HfK2O6Te in Fm-3m by r2SCAN → average volume per atom 12.8 Å3/atom
As3Cs2Mo3 in P-6m2 by r2SCAN+rVV10 → average volume per atom 27.8 Å3/atom
LaY2Au3 in P4/mmm by r2SCAN → average volume per atom 24.2 Å3/atom
Ni3RuAl4 in P4/mmm by r2SCAN → average volume per atom 12.2 Å3/atom
C3H3O3N2Br in P21/m by r2SCAN+rVV10 → average volume per atom 11.4 Å3/atom
HfN4YZr2 in R3m by r2SCAN → average volume per atom 12.5 Å3/atom
Au3GeP7 in P21/m by r2SCAN → average volume per atom 18.6 Å3/atom
Er3Os in Pnma by r2SCAN → average volume per atom 25.4 Å3/atom
CoCsP2Ru in I-4m2 by r2SCAN → average volume per atom 21.4 Å3/atom
PdPt14Ga in Amm2 by r2SCAN → average volume per atom 15.2 Å3/atom
Au5Bi2Sb2 in C2/m by r2SCAN+rVV10 → average volume per atom 24.3 Å3/atom
Ag2GeRaS4 in I-42m by r2SCAN → average volume per atom 24.5 Å3/atom
LiScNiSn in F-43m by r2SCAN → average volume per atom 15.5 Å3/atom
HfMg3Zr3 in P6_3/m by r2SCAN → average volume per atom 22.5 Å3/atom
Al3Ta5 in Cmmm by r2SCAN → average volume per atom 17.0 Å3/atom
CdO12Pu3Tl4 in Im-3m by r2SCAN → average volume per atom 15.7 Å3/atom